With DFT (PBEsol), we obtain for Y<sub>3</sub>LuC<sub>3</sub> [Cc, #9] a directionally averaged hole effective mass (harmonic mean) of 0.148 m₀.
With rVV10, we obtain for C<sub>20</sub>H<sub>16</sub>Br<sub>2</sub> [P-1, #2] (pressurized to 4.5 GPa) a directionally averaged hole effective mass (harmonic mean) of 1.974 m₀.
With DFT (r2SCAN), we obtain for Pb<sub>4</sub>ZnS<sub>2</sub>Se<sub>3</sub> [R-3m, #166] a directionally averaged hole effective mass (harmonic mean) of 0.157 m₀.
With DFT (r2SCAN), we obtain for SBN50 [P2/m, #10] (+2.4% (100) biaxial strain, out-of-plane dimension fixed) (remark: doubtful) a directionally averaged hole effective mass (harmonic mean) of 1.854 m₀.